{"formula": "cubic Mo₆CoIr", "sg": "#200", "xc": "GAM", "remark": "doubtful: it includes the strain energy of another functional's geometry", "mixing energy relative to Mo₃Ir and Mo₃Co in the Pm-3n structure [meV per atom]": -0.021}